| formula | space group | method | volume [Å³ per atom] |
|---|---|---|---|
| SrLu2Hf4S12 | C2/m | r²SCAN+rVV10 | 24 |
| monoclinic lead lutetium tantalate | P21/c, No. 14 | r²SCAN+rVV10 | 14 |
| Bi3Sb2Se2 | R-3m | r²SCAN+D4 | 30 |
| monoclinic BiCu2S4Sb | P21/c, No. 14 | r²SCAN+rVV10 | 21 |
| LiScMg7Zn | P4/nmm | r²SCAN | 21 |
| monoclinic Ag2CdO4Si | Pc, No. 7 | r²SCAN+rVV10 | 14 |
| orthorhombic F5ISc2 | Cmmm, No. 65 | r²SCAN | 22 |
| triclinic Ca2Fe2KLa2O12SbTi | P-1, No. 2 | r²SCAN | 14 |